amorphous indium gallium zinc oxide with an atomic ratio of In:Ga:Zn = 4:1:1, O atom (bonded to 4 In at 2.12 to 2.24 Å), defect-free, quenched sample 3; LAK on r²SCAN geometries (remark: such values missed their lab check; a learned potential made the glass); ¹⁷O quadrupolar coupling constant C_Q 1.53 MHz
tetragonal tungsten silicide (I4/mmm), cobalt-on-tungsten substitution (CoW); PBEsol (remark: not checked against measurements; it's magnetic in only some functionals); ΔEf relative to the most stable Co site (W-rich limit set by E_f = 0 for a native defect) 3.40 eV; ΔEf relative to the most stable Co site (Si-rich limit set by E_f = 0 for a native defect) 0.00 eV; formation energy relative to the most stable Co site, at the midpoint of the chemical potential range 0.00 eV
amorphous HfO2 surface bearing 6.7 OH groups per nm², reaction Ru(tmm)(CO)3 → Ru(tmm)(CO)2* + CO (Ru(tmm)(CO)3 = tricarbonyl(trimethylenemethane)ruthenium) at a full inhibitor layer of butylphosphonic acid (bound by BuPO3H2 + OH* → PC4H10O3* + H2O; 3.3 per nm²), 1.19 nm² cell, gas at 10 Pa; transition-state theory on r²SCAN+rVV10 (remark: not checked against measurements; a higher saddle may lie on the way; an unconfirmed saddle; an upper limit; assumes that the by-product leaves freely; one patch of a glass that a learned potential made; the final products' energy is unknown; with estimated vibrations); log10(r_net / s⁻¹) per site at 150 °C, competing reactions neglected -33.6; log10(r_net / s⁻¹) per site at 250 °C, competing reactions neglected -27.3; log10(r_net / s⁻¹) per site at 350 °C, competing reactions neglected -22.9
β-Si3N4(0001) with 6.0 OH and 6.0 NH per nm², reaction O-H* + Ru(EtCp)2 → O-Ru(EtCp)* + EtCpH (Ru(EtCp)2 = bis(ethylcyclopentadienyl)ruthenium) at a full inhibitor layer of (dimethylamino)trimethylsilane (bound by SiMe3(NMe2) + H* → SiC3H9* + C2H7N; 2.0 per nm²), less one molecule per cell,, 1.50 nm² cell; ωB97M-V//r²SCAN+rVV10 (remark: not checked against measurements; from a constrained structure, not a true saddle; the slab has a lower form); ETS − E(separated reactants) 0.40 eV; activation energy Ea referenced to the adsorbed state 1.64 eV; transition-state energy difference between the inhibited and uninhibited surfaces (inhibited − uninhibited, each at its best site) -0.69 eV
4H-carborundum, phosphorus–fluorine complex (P_Si–F_i), in its lowest form at each charge; HSE06 (remark: the pair may not be bound; its two charges lie on unlike sites or axes; not checked against measurements); (0/2+) transition level above the valence band 0.55 eV; pressure coefficient of the (+2/0) transition level relative to the valence band maximum -5 meV/GPa; pressure derivative of the (+2/0) level depth below the conduction-band minimum 7 meV/GPa
perovskite SrTiO3 with 6 Ti replaced by Sn in a supercell of 8 formula units, one quasi-random cell, stress-free, space group P21; HSE06 on r²SCAN+rVV10 geometries (remark: not checked against measurements); theoretical electronic band gap 4.3 eV
β-Ga2O3 (C2/m), interstitial Au, in the growth that favours it most, with chemical potentials relative to the elements of 0 eV for Au; r²SCAN with HSE06 band edges (remark: a lower state may be missing; an unsure finite-size correction; not checked against measurements); energy of formation for net charge +3 with the electron chemical potential at the VBM -0.30 eV
gas-phase dissociative ionization e⁻ + GeH3(vinyl) → GeH3 + C2H3⁺ + 2 e⁻; CCSD(T)//ωB97X-D3(BJ) (remark: not checked against measurements); thermochemical reaction threshold ΔE(0 K) 12.28 eV
boron-doped AlN, hexagonal BN-like polymorph with planarity enforced, 8.33% cation-site doping, clamped to the wurtzite phase's (0001) plane at -3% biaxial strain, one quasi-random Al44B4N48 cell; r²SCAN (remark: not checked against measurements); ΔE relative to the wurtzite film 579.2 meV per formula unit
bare (001) surface of C54-TiSi2, surface Ti atom (bonded to 7 Si, and to Cl of the adsorbate; 0.1 Å above the adsorbate-free surface's top heavy atom) beside intact adsorbed AlCl3, coverage 0.64 per nm²; r²SCAN on r²SCAN+rVV10 geometries (remark: the thin slab distorts; the surface is metastable, as it has a lower form; at best metastable, as a reacted form is lower; a bond of the surface opens); atoms-in-molecules (AIM) charge on Ti in the ground state 1.31 e; Bader charge on Ti in the core-hole state, including the charge of the hole 0.91 e
WCl6 adsorbed on amorphous Al2O3 with 7.2 OH per nm², coverage 0.90 per nm², intact; r²SCAN+rVV10 (remark: one small patch, and a learned potential made the glass; the surface is metastable, as it has a lower form; a bond of the surface opens); Bader charge on the adsorbate (net, positive for electron loss) -0.08 e; adsorption-induced vacuum level shift 0.19 eV
non-crystalline InGaZnO4 formed by cooling at 3 kelvin per picosecond, O atom (bonded to 3 In and 1 Ga at 1.94 to 2.27 Å), defect-free, quenched sample 1; r²SCAN with semicore states (remark: such values missed their lab check; a learned potential made the glass); ¹⁷O quadrupolar coupling constant C_Q 2.81 MHz